Simulation summary

[PBEsol] (110) C2 Nb1 Ta1 surface [P4/mmm, no. 123], 11.1 Å film: avg. NN distance r_NN = 2.167 Å, film thickness measured between the outermost atomic centers = 9.040 Å, minimum nearest-neighbour distance = 2.089 Å
[PBEsol] thortveitite (Sc2Si2O7) [C2/m, no. 12], (110)-oriented surface, 15.2 Å film: IP = 7.2 eV
[PBE] C1 N4 Nb5 [I4/m, no. 87] (remark: doubtful: it includes the strain energy of another functional's geometry): E_f = -1.0 eV atom⁻¹
[rSCAN] Ge1 Se1 Sn2 Te2 [P3m1, no. 156], neutral Se interstitial, 24-atom cell, from the pure elements (remark: doubtful: it includes the strain energy of another functional's geometry): E_f = 1.4 eV
[SevenNet-0 (machine-learned potential)] Mo1 N3 W2 [P-6m2, no. 187], neutral vacant N site (next to 6 W), 24-atom cell, from the pure elements: E_f = 1.3 eV
[PET-MAD-S 1.6 (machine-learned potential)] B4 Mo1 W1 [R3m, no. 160] (remark: without LO-TO splitting): ω_max(Γ) = 877 cm⁻¹
[r2SCAN+rVV10] S1 Se1 W1 [P-6m2, no. 187], Bi atom occupying a Se lattice site (site 2 of 2), 1 in 16 (remark: doubtful: the moment doesn't fit the electron count, so bands are partly filled on this k-mesh): total magnetization of the cell = 0.750 μB, largest on-site spin moment = 0.091 μB
[PBEsol] Al2 C4 Ta3 Zr3 [P-3m1, no. 164], neutral vacant Ta site (6-fold site), 36-atom cell, from the pure elements: E_f = 7.6 eV
[HSE06] H6 Na2 O10 S1 Se1 [P1, no. 1], Pb atom occupying a Na lattice site (site 1 of 2), 1 in 4: computed electronic gap between occupied and empty levels = 2.596 eV, total magnetization of the cell = 1 μB, largest on-site spin moment = 0.232 μB
[HSE06] KGaF4 [I-4m2] (remark: doubtful: the result may owe much to the strain of another method's geometry): computed E_g (direct) = 7.309 eV
[PBE+D3(BJ)] NiClBr [R3m], sheet, 2 layers (remark: doubtful): CBM depth below vacuum = 5.0 eV
[PBE] B1 ScSb: DOS within ~0.2 eV of E_F = 0.182 states/eV per atom, average electron speed at the Fermi level = 6.532 10⁵ m/s
[PBEsol] WMoS4 [P-6m2], Sb substituting for Mo, under +2% of biaxial strain in the (0001) plane, 1 in 4 (remark: doubtful: it includes the strain energy of another functional's geometry): energy of substitution = 5.9 eV
[PBE] Cl3 Y1 [C2/m, no. 12], isolated sheet, 2 layers: computed bandgap = 4.8 eV
[HSE06@PBE] (100) tetragonal MgH2 surface, 9.0 Å film: computed E_g (direct) = 4.876 eV
[PBEsol+D3(BJ)] Ga4P3N [P-43m]: computed bandgap = 0.0 eV
[PBE+D3(BJ)] HfSn2Se6 [C2/m], sheet, 2 layers: CBM depth below vacuum = 5.5 eV
[r2SCAN+rVV10] Ga4 Se3 Te1 [P3m1, no. 156], neutral vacant Ga site (site 4 of 4), 32-atom cell, from the pure elements (remark: doubtful: it includes the strain energy of another functional's geometry): E_f = 2.6 eV
[PBE] (10-11) Ca1 Sb2 Zn2 surface [P-3m1, no. 164], 6.9 Å film: CBM depth below vacuum = 3.7 eV
[PBEsol] K1 Mn1 O2 [Pnma, no. 62], neutral vacant K site, 32-atom cell: total magnetization of the cell = 1 μB, largest on-site spin moment = 2.994 μB
[LDA] Ga1 In1 Se2 [P3m1, no. 156], isolated sheet, 1 layer (remark: doubtful: it includes the strain energy of another functional's geometry): E_f = -0.5 eV atom⁻¹
[r²SCAN] (110) NaCl-type LiH surface, 11.4 Å film: surface energy γ = 0.8 J/m^2
[HSE06@PBE] Ge2 O8 Si1 Zr1 [Cmmm, no. 65]: computed bandgap = 4.1 eV
[r2SCAN+rVV10] Hf1 Pt1 S1 Se3 [Pm, no. 6] (remark: doubtful: it includes the strain energy of another functional's geometry): E_f = -1.0 eV atom⁻¹